Computed values

Within RPBE-D3//r2SCAN+rVV10, Zr(NEtMe)4 adsorbed on amorphous Al2O3 with 7.2 OH per nm² (undissociated, 0.45 molecules/nm²) (remark: not checked against measurements; one small patch, and a learned potential made the glass; the surface is metastable, as it has a lower form; at best metastable, as a reacted form is lower in r2SCAN+rVV10; a bond of the surface opens) is found to have an Ead (negative values indicate attraction to the surface) of -1.74 eV.
Within r2SCAN+rVV10, benzene adsorbed on Co(0001), with a full layer of H in fcc hollows (coverage 1.19 per nm², intact) (remark: not checked against measurements) is found to have an Ead (negative values indicate attraction to the surface) of -0.52 eV.
CO adsorbed on (111)-oriented NiSi with Ni/Si termination after predeposition of 5.2 Si atoms/nm² (periodic surface cell of 1.16 square nanometres) was studied in optB88-vdW//rev-vdW-DF2 (remark: the same calculation in rev-vdW-DF2 missed its lab check on clean surfaces), where its adsorption energy, with more negative values meaning stronger binding equals -0.91 eV and its shift in adsorption energy vs. the clean surface (positive if weaker) equals 0.07 eV.
Within ωB97M-V//r2SCAN+rVV10, C2H5 on α-cristobalite SiO2(101) with 4.9 single silanols per nm² (undissociated, 0.61 molecules/nm²) (remark: the same calculation in r2SCAN+rVV10 missed its lab check) is found to have an Ead (negative values indicate attraction to the surface) of -0.36 eV.
Within rev-vdW-DF2, Ru(0001) with adsorbed AlCl3 and no other surface species or termination layer (undissociated, 0.99 molecules/nm²) (remark: the same calculation in r2SCAN+rVV10 missed its lab check; counts from the monomer, though the vapour can be largely dimers; at best metastable, as a reacted form is lower in r2SCAN+rVV10) is found to have an Ead (negative values indicate attraction to the surface) of -2.34 eV.
AlCl3 on pristine rutile-type TiO2(110) (undissociated, 0.87 molecules/nm²) was studied in ωB97M-V//r2SCAN+rVV10 (remark: not checked against measurements; depends on the slab's thickness; counts from the monomer, though the vapour can be largely dimers), where its Ead (negative values indicate attraction to the surface) equals -2.62 eV.
MeOH adsorbed on Si(111), with one H on each top Si atom (undissociated, 0.87 molecules/nm²) was studied in ωB97M-V//r2SCAN+rVV10 (remark: not checked against measurements), where its Ead (negative values indicate attraction to the surface) equals -0.21 eV.
Within r2SCAN+rVV10, atomic F adsorbed on TiN(111), with a full layer of O in the places of the next N, and H on one O in three (1.08/nm² coverage) (remark: not checked against measurements; an idealized termination; a bond of the surface opens) is found to have an Ead (negative values indicate attraction to the surface) of -4.32 eV and an adsorption energy with respect to 1/2 F2(g) of -3.46 eV.
F2 on fluorinated m-ZrO2(-111), surface F density 18.0 × 10¹⁴ cm⁻² (undissociated, 0.75 molecules/nm²) was studied in RPBE-D3//r2SCAN+rVV10 (remark: not checked against measurements; the surface is metastable, as it has a lower form; at best metastable, as a reacted form is lower in r2SCAN+rVV10), where its Ead (negative values indicate attraction to the surface) equals -0.04 eV.
Within r2SCAN+rVV10//rev-vdW-DF2, Si3H8 adsorbed on Ru/Si-terminated CsCl-type RuSi(110) precovered with 1.2 dmbd per nm² (1.7 nm² cell, dmbd: 2,3-dimethylbutadiene) (remark: the same calculation in rev-vdW-DF2 missed its lab check on clean surfaces; an adsorbate has partly split; it may split as it lands) is found to have an adsorption energy, with more negative values meaning stronger binding of -4.05 eV.
Within vdW-DF2, tricarbonyl(1,3-cyclohexadiene)ruthenium adsorbed on bare β-Mo2N(001) (undissociated, 0.69 molecules/nm²) (remark: the same calculation in r2SCAN+rVV10 missed its lab check; the surface is metastable, as it has a lower form; at best metastable, as a reacted form is lower in r2SCAN+rVV10) is found to have an Ead (negative values indicate attraction to the surface) of -1.78 eV.
Si0.5Ge0.5(100)-(2×1) with H-capped dimers (one H per dimer atom) and adsorbed AsH3 (undissociated, 0.82 molecules/nm²) was studied in r2SCAN+rVV10 (remark: not checked against measurements; one random arrangement of the alloy), where its Ead (negative values indicate attraction to the surface) equals -0.20 eV.
CH3OH* on the Si-terminated hexagonal MoSi2(10-11) surface was studied in optB88-vdW//rev-vdW-DF2 (remark: the same calculation in rev-vdW-DF2 missed its lab check), where its adsorption energy, with more negative values meaning stronger binding equals -0.63 eV and its formation energy taking CH4(g), H2O(g) and H2(g) as reference states equals 0.52 eV.
3-hexyne adsorbed on hydroxylated monoclinic HfO2(-111), with 2.3 terminal OH and 2.3 bridging OH per nm² (undissociated, 0.76 molecules/nm²) was studied in r2SCAN+rVV10 (remark: not checked against measurements), where its Ead (negative values indicate attraction to the surface) equals -0.94 eV.
Within optB88-vdW//rev-vdW-DF2, O2 adsorbed on the (111) face of iridium with an existing adlayer of 1.9 acac/nm² (1.61 nm² cell, acac: acetylacetonate) (remark: the same calculation in rev-vdW-DF2 missed its lab check on clean surfaces; an adsorbed state may be short-lived) is found to have an adsorption energy, with more negative values meaning stronger binding of -1.92 eV.
Within RPBE//rev-vdW-DF2, CH3NH2 adsorbed on Al-terminated Al3Ta(110) (remark: the same calculation in rev-vdW-DF2 missed its lab check) is found to have an adsorption energy, with more negative values meaning stronger binding of -0.61 eV and a formation energy taking CH4(g), NH3(g) and H2(g) as reference states of 0.55 eV.
CoCp(CO)2 adsorbed on bare NiAl(110) (undissociated, 1.08 molecules/nm²) was studied in r2SCAN+rVV10 (remark: this method missed its lab check), where its Ead (negative values indicate attraction to the surface) equals -1.84 eV.
Within HSE06-D3//r2SCAN+rVV10, AlMe2Cl adsorbed on hydroxylated β-Ga2O3(010), with 5.8 terminal OH and 5.8 bridging OH per nm² (undissociated, 0.73 molecules/nm²) (remark: not checked against measurements; counts from the monomer, though the vapour can be largely dimers) is found to have an Ead (negative values indicate attraction to the surface) of -2.04 eV.
Within r2SCAN+rVV10, Bi(OtBu)3 adsorbed on bare Cu(111) (coverage 0.67 per nm², intact) (remark: this method missed its lab check) is found to have an Ead (negative values indicate attraction to the surface) of -2.72 eV.
Within r2SCAN+rVV10//rev-vdW-DF2, NiCp2 adsorbed on Ni-terminated δ-Ni2Si(100) (axes b < a < c) precovered with 6.4 CH3 per nm² (periodic surface cell of 1.57 square nanometres) (remark: the same calculation in rev-vdW-DF2 missed its lab check on clean surfaces) is found to have an adsorption energy, with more negative values meaning stronger binding of -0.71 eV and a shift in adsorption energy vs. the clean surface (positive if weaker) of 0.89 eV.
W(110) with adsorbed SiH3 and no other surface species or termination layer (undissociated, 0.88 molecules/nm²) was studied in RPBE (remark: the same calculation in r2SCAN+rVV10 missed its lab check; partly dissociated, with a bond stretched by over 18%), where its Ead (negative values indicate attraction to the surface) equals -3.49 eV.
TiCl4 on clean TiC(100) (undissociated, 0.82 molecules/nm²) was studied in r2SCAN+rVV10 (remark: this method missed its lab check), where its Ead (negative values indicate attraction to the surface) equals -3.10 eV.
SiHCl3 on F- and NH-terminated β-Si3N4(0001) (6.0 and 6.0 per nm², respectively) (undissociated, 0.67 molecules/nm²) was studied in rev-vdW-DF2//r2SCAN+rVV10 (remark: not checked against measurements), where its Ead (negative values indicate attraction to the surface) equals -0.35 eV.
SiH4 adsorbed on bare AlN(10-10) (coverage 1.08 per nm², intact) was studied in HSE06-D3//r2SCAN+rVV10 (remark: not checked against measurements; at best metastable, as a reacted form is lower in r2SCAN+rVV10), where its Ead (negative values indicate attraction to the surface) equals -0.71 eV.
the N2H4 adsorbate on Rh(111) was studied in optB88-vdW//rev-vdW-DF2 (remark: the same calculation in rev-vdW-DF2 missed its lab check), where its adsorption energy, with more negative values meaning stronger binding equals -1.52 eV and its formation energy relative to NH3(g) and H2(g) equals 0.36 eV.
Ru(acac)3 adsorbed on 4H-SiC(0001), with one OH on each top Si atom (coverage 0.56 per nm², intact) was studied in ωB97M-V//r2SCAN+rVV10 (remark: not checked against measurements; an idealized termination), where its Ead (negative values indicate attraction to the surface) equals -0.82 eV.
acetic acid adsorbed on clean Pt(111) (undissociated, 0.94 molecules/nm²) was studied in r2SCAN+rVV10 (remark: this method missed its lab check), where its Ead (negative values indicate attraction to the surface) equals -0.87 eV.
Within HSE06-D3//r2SCAN+rVV10, SiF4/Ge(100)-p(2×2), clean surface with buckled dimers (undissociated, 0.78 molecules/nm²) (remark: the same calculation in r2SCAN+rVV10 missed its lab check) is found to have an Ead (negative values indicate attraction to the surface) of -0.36 eV.
SiCl4 on hydroxylated wurtzite ZnO(0001) (5.6 bridging OH/nm²) (undissociated, 0.92 molecules/nm²) was studied in rev-vdW-DF2//r2SCAN+rVV10 (remark: not checked against measurements; the slab has an unscreened polarization field; at best metastable, as a reacted form is lower in r2SCAN+rVV10; a bond of the surface opens), where its Ead (negative values indicate attraction to the surface) equals -1.57 eV.
Within rev-vdW-DF2, CH3NC(CH3)NCH2 adsorbed on Al-terminated theta-CuAl2(001) (remark: this method missed its lab check) is found to have an adsorption energy, with more negative values meaning stronger binding of -3.48 eV and a formation energy taking CH4(g), NH3(g) and H2(g) as reference states of 2.66 eV.
Within HSE06-D3//r2SCAN+rVV10, Si2Cl6 adsorbed on a free monolayer of MoS2 (coverage 0.72 per nm², intact) (remark: not checked against measurements) is found to have an Ead (negative values indicate attraction to the surface) of -0.81 eV.
Within RPBE//rev-vdW-DF2, NHNH_ads on molybdenum (110) (remark: the same calculation in rev-vdW-DF2 missed its lab check) is found to have an adsorption energy, with more negative values meaning stronger binding of -2.76 eV and a formation energy relative to NH3(g) and H2(g) of 0.49 eV.